Calculated properties

At the DFT-LDA level, LaSrMg<sub>4</sub> in F-43m, No. 216 shows a computed band gap of 0.00 eV.
According to SCAN, Cs<sub>2</sub>SCl<sub>6</sub> in Fm-3m, No. 225 has a computed band gap of 2.48 eV.
According to r2SCAN+SOC, B<sub>4</sub>NAs<sub>2</sub>Bi in I-4, No. 82 has a computed band gap of 0.47 eV.
According to hybrid DFT (HSE06), La2CdSi in Fm-3m has a computed band gap of 0.00 eV.
According to GLLB-SC, Be<sub>2</sub>MgHgSe<sub>4</sub> in I-4, No. 82 (in the unit cell of Be<sub>2</sub>CdHgSe<sub>4</sub>) has a computed band gap of 2.69 eV.
At the MS2 level, Ta<sub>2</sub>NbPt<sub>3</sub>Al<sub>6</sub> in Cmmm, No. 65 shows a computed band gap of 0.00 eV.
At the DFT (r2SCAN) level, InGaAlN3 in P3m1 (at 10 GPa) shows a computed band gap of 1.35 eV.
According to GFN1-xTB (tight binding), NaAg<sub>4</sub>Br<sub>5</sub> in I4/mmm, No. 139 (ε<sub>biax</sub> = +0.8% in the (001) plane) has a computed band gap of 1.79 eV.